First-principles data

monoclinic CeVO3 [P21/c] / r2SCAN+U shifted to the HSE06 gap / refractive index at 589 nm (at 4° from c) 2.22 / refractive index at 589 nm (at 3° from b) 2.24 / refractive index at 589 nm (along a) 2.50
trigonal CsNaNiH6 [P312] / r2SCAN / formation energy -0.20 eV/atom
tetragonal ScRh2IrB [P4/mmm] / r2SCAN / bulk modulus 228 GPa
orthorhombic LaPdAg [Pnma] / r2SCAN / states at the Fermi level per eV per atom of its element (La 5d) 0.77 / states at the Fermi level per eV per atom of its element (La 4f) 0.086 / states at the Fermi level per eV per atom of its element (Pd 4d) 0.094 / states at the Fermi level per eV per atom of its element (Ag 4d) 0.031